* HfTi₂N₄ (space group Cmcm), fluorine in an interstitial position (Fᵢ): DFT (r2SCAN) change in total magnetization of the cell upon insertion of one F atom 0.00 Bohr magnetons
* breithauptite (NiSb) (space group P63/mmc): DFT (r2SCAN) net spin moment 0.00 Bohr magnetons per atom
* Ti4NiAg (space group P4/mmm): DFT (r2SCAN) heat of formation -0.16 eV/atom
* wadeite-type Rb₂SnSi₃O₉, element: Si: r²SCAN, initial state alone site-averaged Si 2p3/2 BE (initial-state approximation) 97.34 eV, site-to-site spread (max − min) of Si 2p3/2 binding energies in the initial-state approximation 0.00 eV